DFT results

optB88-vdW predicts that SiTaTe (space group P4/nmm) (remark: doubtful: it includes the strain energy of another functional's geometry) has an E_form of -0.28 eV/atom.